First-principles data

compound	symmetry	case	method	remark	result
In2GaAl2B3P8	P222	-	r2SCAN	-	directional harmonic mean hole mass ⟨1/mh*⟩⁻¹ 0.270 mₑ; enthalpy of mixing ΔH_mix from the P222 end members Ga3Al2B3P8 and In3Al2B3P8 12.81 meV per atom
Pb2GeBr6	P-31m	sheet, 2 layers thick	r2SCAN+rVV10	-	effective mass of electrons 0.32 mₑ
Pt2SSe2Te	Cm	Sb(Te) center (site 2 of 2), doped with 16.7% antimony	r2SCAN+D3(BJ)	-	D(E) averaged from about 0.4 eV below to about 0.4 eV above EF 0.188 states/eV per atom
AgInS2O8	C2/m	-	r2SCAN	-	effective mass of electrons 0.49 mₑ
(101)-oriented L10 VRh surface	-	thickness t = 6.5 Å	r2SCAN	-	work function Φ 4.76 eV
RbCuMnTeS	C2221	-	r2SCAN	not the ground state	magnetization M 1.00 μB per atom
Ti2MoGe2Si4	C222	(001) surface, 6.5 Å film	r2SCAN	-	D(E) averaged from about 0.2 eV below to about 0.2 eV above EF 0.831 states/eV per atom
Ca2LaZn2Ga2 intermetallic	R-3m	-	PBEsol	-	C33 22.43 GPa; C44 28.49 GPa; VRH Poisson's ratio 0.163; longitudinal acoustic velocity (polycrystalline average) 3.796 km s⁻¹; polycrystalline transverse sound velocity 2.409 km s⁻¹; elastic Debye temperature θD 269.8 K